Computed values

Calculations on MoO(NH2)3Cl + NH3 → MoO(NH2)4 + HCl (gas-phase protonolysis) with CCSD(T)//ωB97X-D3(BJ) (remark: the same calculation in ωB97M-V missed its lab check on transition metals' reaction enthalpies) yield an enthalpy change of the reaction at 298 K of 98.2 kJ/mol.
Calculations on an O atom (bonded to 2 Ga and 1 Zn; 3.18 Å from the defect) at an O vacancy (charge 0; the missing O was bonded to 2 Ga and 1 Zn; nearest metals Ga at 1.5 Å, Ga at 1.7 Å, Zn at 2.6 Å, Zn at 3.2 Å and Ga at 3.6 Å) in gallium zinc oxide (amorphous, 2 Ga per 1 Zn) with LAK on r2SCAN geometries (remark: such values missed their lab check; a learned potential made the glass; the sign means little, as η is near 1) yield a ¹⁷O quadrupole coupling C_Q (eQV_zz/h) of -4.53 MHz.